Calculated properties

gaseous SeMe(OSiMe3)⁺, doublet, cation of: methyl(trimethylsiloxo)selenium | ωB97X-D3(BJ) | Se partial atomic charge (Hirshfeld) 0.57 e | methyl ligand Hirshfeld charge q(Me) 0.20 e | Hirshfeld charge on the OSiMe3 ligand 0.23 e | Hirshfeld spin density on Se 0.69 | Hirshfeld-partitioned spin population of the methyl fragment 0.06 | OSiMe3 Hirshfeld spin population 0.26